DFT results

[r2SCAN+rVV10] α-AlF3(01-12) at its sixfold site, reaction Al(hfac)* + 2 F* → Al vacancy + AlF2(hfac)(g) at a top Al atom (originally bonded to 6 F), 1.92 nm² cell (remark: not checked against measurements): energy required for desorption of the etch product = 6.05 eV
[RPBE//r2SCAN+rVV10] fluorinated monoclinic ZrO2(-111), with 18.0 F per nm², reaction ZrH3* + F* → Zr vacancy + ZrH3F(g) at a top Zr atom (originally bonded to 6 F; already out on the surface, 6.4 Å from its lattice site), in a rebuilt form of the surface, 1.33 nm² cell (remark: not checked against measurements; includes a rearrangement of the surface; the surface has many rebuilt forms, and lower ones may exist; the surface is metastable, as it has a lower form): energy required for desorption of the etch product = 1.35 eV